Computed values

## ZrHfMg (I4mm)
r2SCAN results
mean Bader charge (Mg): 1.12 e
mean Bader charge (Hf): -1.08 e
mean Bader charge (Zr): -0.04 e

## Sn2Ir3Mg2 (R-3m)
r2SCAN results
mean Bader charge (Mg): 1.59 e
mean Bader charge (Ir): -1.53 e
mean Bader charge (Sn): 0.71 e

## NH8LiP2O8 (P2_1/c)
r2SCAN+rVV10 results
mean Bader charge (Li): 0.90 e
mean Bader charge (P): 3.87 e
mean Bader charge (O): -1.52 e
mean Bader charge (N): -1.17 e
mean Bader charge (H): 0.58 e

## InRuCoNb (F-43m)
r2SCAN results
mean Bader charge (Nb): 1.14 e
mean Bader charge (Co): -0.30 e
mean Bader charge (Ru): -1.11 e
mean Bader charge (In): 0.27 e

## Na2Sn(CO3)(SO4) (P21/m)
r2SCAN results
mean Bader charge (Na): 0.91 e
mean Bader charge (Sn): 1.50 e
mean Bader charge (C): 2.35 e
mean Bader charge (S): 4.06 e
mean Bader charge (O): -1.39 e

## LaY2Mg (Immm)
r2SCAN results
mean Bader charge (La): 0.42 e
mean Bader charge (Y): 0.28 e
mean Bader charge (Mg): -0.90 e

## Al3CoTi2 (P6_3/mmc)
r2SCAN results
mean Bader charge (Ti): 1.11 e
mean Bader charge (Co): -3.27 e
mean Bader charge (Al): 0.35 e

## GdCeO2Te (I4mm)
r2SCAN results
mean Bader charge (Ce): 1.98 e
mean Bader charge (Gd): 2.04 e
mean Bader charge (O): -1.35 e
mean Bader charge (Te): -1.31 e

## PdNiFe (C2/m)
r2SCAN results
mean Bader charge (Fe): 0.57 e
mean Bader charge (Ni): -0.08 e
mean Bader charge (Pd): -0.49 e

## SnZrSc6 (P4/mmm)
r2SCAN results
mean Bader charge (Sc): 0.83 e
mean Bader charge (Zr): -2.49 e
mean Bader charge (Sn): -2.27 e

## SrNi2Ge (P63/mmc)
r2SCAN results
mean Bader charge (Sr): 1.35 e
mean Bader charge (Ni): -0.45 e
mean Bader charge (Ge): -0.45 e

## NaHoP4O12 (P21/c)
r2SCAN results
mean Bader charge (Na): 0.91 e
mean Bader charge (Ho): 2.38 e
mean Bader charge (P): 3.88 e
mean Bader charge (O): -1.57 e